Computed values

Q: What does LAK on r2SCAN geometries give for an In atom (bonded to 6 O; 3.88 Å from the defect) at an O vacancy holding two H (charge +2; as one H on metal and a hydroxyl; the missing O was bonded to 1 Ga and 3 Zn; nearest metals Zn at 1.8 Å, Zn at 1.9 Å, Zn at 2.7 Å, Ga at 3.1 Å and In at 3.4 Å) in amorphous InGaZnO4 (remark: such values missed their lab check, which had only other elements; a learned potential made the glass; the sign means little, as η is near 1)?
A: The quadrupole coupling C_Q of ¹¹⁵In is 156 MHz.

Task: estimate the r2SCAN result for an In atom (bonded to 5 O; to 6 O without the defect; 2.98 Å from the defect) at interstitial H (charge -1; as a hydroxyl; nearest metals Zn at 2.3 Å, Zn at 2.5 Å, Zn at 2.7 Å, In at 2.7 Å and In at 2.8 Å) in amorphous mixed oxide of indium, gallium and zinc in the atomic proportions 4:2:3 (remark: such values missed their lab check, which had only other elements; a learned potential made the glass; it may ionize in a larger cell; metals trap two of the electrons, and in HSE06 such forms are almost never as stable as charge +1).
Answer: quadrupole coupling C_Q of ¹¹⁵In 274 MHz and field-gradient asymmetry η 0.63

Task: estimate the HSE06 on r2SCAN geometries result for an In atom (bonded to 5 O; 3.20 Å from the defect) at interstitial H (charge -1; as H on metal; nearest metals Zn at 1.6 Å, Ga at 1.8 Å, In at 3.0 Å, In at 3.2 Å and Zn at 3.3 Å) in amorphous mixed oxide of indium, gallium and zinc in the atomic proportions 2:1:1 (remark: such values missed their lab check, which had only other elements; a learned potential made the glass; usually not the lowest form at this charge).
Answer: quadrupole coupling C_Q of ¹¹⁵In 168 MHz

Task: estimate the r2SCAN result for an In atom (bonded to 7 O at 2.19 to 2.42 Å) in In2O3 in the amorphous phase (pristine structure from quench run 4) (remark: such values missed their lab check, which had only other elements; a learned potential made the glass; the sign means little, as η is near 1).
Answer: quadrupole coupling C_Q of ¹¹⁵In 150 MHz and field-gradient asymmetry η 0.91

Q: What does r2SCAN give for an In atom (bonded to 5 O; 3.23 Å from the defect) at interstitial H (charge -1; as H on metal; nearest metals In at 1.8 Å, In at 2.1 Å, Zn at 2.2 Å, Zn at 2.8 Å and Ga at 3.0 Å) in amorphous mixed oxide of indium, gallium and zinc in the atomic proportions 4:1:1 (remark: such values missed their lab check, which had only other elements; a learned potential made the glass; the structure isn't a minimum in HSE06; usually not the lowest form at this charge; the sign means little, as η is near 1)?
A: The quadrupole coupling C_Q of ¹¹⁵In is 165 MHz and the field-gradient asymmetry η is 0.97.